Computed values

Q: What does DD-PBE0 on HSE06 geometries give for the boron–magnesium complex (BSi–MgSi) in 4H-silicon carbide (4H polytype, charge -1, spin 1, on the quasi-cubic site of Si and the quasi-cubic site of Si, about C1 symmetry, nucleus: C with 3 Si at 1.85 to 1.86 Å and 1 Mg at 2.16 Å, 3.53 Å from the atom with the most spin) (remark: the ground state is unsure)?
A: The carbon-13 contact hyperfine coupling is 18.1 MHz, the ¹³C anisotropic hyperfine parameter b (A∥ = a + 2b) is 22.2 MHz and the spin-up minus spin-down electron count in the atom's Voronoi cell is 0.472 electrons.